Calculated properties

With rVV10, we obtain for Zr2Rh4AlBi (R-3m, no. 166) an E_f of -0.71 eV atom⁻¹. With RPBE, we obtain for AgLiTa2O6 (R3, no. 146) (remark: doubtful: it includes the strain energy of another functional's geometry) an E_f of -2.18 eV atom⁻¹. With vdW-DF2, we obtain for ZnPb2O3 (P4/nmm, no. 129) (remark: doubtful: it includes the strain energy of another functional's geometry) an E_f of -1.28 eV atom⁻¹. Calculations on HgCdSSe (Pmm2, no. 25) with PBE (remark: doubtful: it includes the strain energy of another functional's geometry) yield an E_f of -0.39 eV atom⁻¹. With PBEsol, we obtain for Cd4Se3Te (P3m1, no. 156) an E_f of -0.50 eV atom⁻¹. With PBE+U, we obtain for Rb4CdMn3F12 (Cmmm, no. 65) an E_f of -2.95 eV atom⁻¹. With r2SCAN, we obtain for VNbO4 (Cmmm, no. 65) (ferromagnetic) (remark: doubtful: it includes the strain energy of another functional's geometry) an E_f of -2.76 eV atom⁻¹. Calculations on TiCo4Al (F-43m) with MACE-MPA-0 (machine-learned potential) yield an E_f of -0.31 eV atom⁻¹. Calculations on RbAu3S2 (C2/m, no. 12) with r2SCAN yield an E_f of -0.40 eV atom⁻¹. Calculations on RbCuAlN2 (P-4m2, no. 115) with LDA (remark: doubtful: it includes the strain energy of another functional's geometry) yield an E_f of -0.36 eV atom⁻¹. With PBE, we obtain for YFe2 (Fd-3m) (remark: doubtful: it includes the strain energy of another functional's geometry) an E_f of -0.02 eV atom⁻¹. With PBE, we obtain for AgCu2Bi (F-43m, no. 216) an E_f of 0.36 eV atom⁻¹.